| Crystal | Case | Theory | Remark | E_kin,slab(t = 127 fs) [eV] |
|---|---|---|---|---|
| (2×1)-reconstructed silicon (100) surface with one fluorine atom bonded to each dimer atom | one impact of a neutral 5 eV H atom, incident along the surface normal, aim point 0.1 Å from the topmost Si, trajectory 0.59 Å from F (1.5 Å above the top) and 0.10 Å from a top Si, T = 0 K, depth measured down from the topmost host atom (negative above) | r²SCAN molecular dynamics | the total energy wasn't well conserved; one trajectory, not a mean | 0.42 |